First-principles data

PET-OMat-S (machine-learned potential) run on Be1 Hg3 Se1 Te3 (R3m, No. 160) finished: compression modulus = 39 GPa
PET-OMat-S (machine-learned potential) run on In2 N5 Sc2 Y1 (R3m, No. 160) finished: compression modulus = 170 GPa
MACE-MPA-0 (machine-learned potential) run on Mo1 Pd1 Ta4 (P4/mmm, No. 123) finished: compression modulus = 226 GPa
HSE06 run on Ag2Pd3Zn (P4/mmm) finished: compression modulus = 127 GPa
PBEsol run on Ba2 O6 Pt1 Ti1 (Fm-3m, No. 225) finished: compression modulus = 182 GPa
PBEsol run on S2 Sc2 Te1 (P-3m1, No. 164) finished: compression modulus = 73 GPa
PBEsol run on Bi1 O7 Y3 (Cmcm, No. 63) finished: compression modulus = 155 GPa
PBEsol run on Cu2 Nb1 Ni1 (Pmmn, No. 59) finished: compression modulus = 197 GPa
PET-OMat-S (machine-learned potential) run on Ag1 Ge2 Ir1 Sr1 (I-4m2, No. 119) finished: compression modulus = 74 GPa
MACE-MPA-0 (machine-learned potential) run on FeRhCoSi (F-43m) (remark: doubtful: the cell is unstable against strain in DFT) finished: compression modulus = 230 GPa
PBEsol run on Cd4 Se5 Te1 Zn2 (Cm, No. 8) finished: compression modulus = 53 GPa
SevenNet-0 (machine-learned potential) run on N2 O1 Si1 Ti1 (I4mm, No. 107) finished: compression modulus = 184 GPa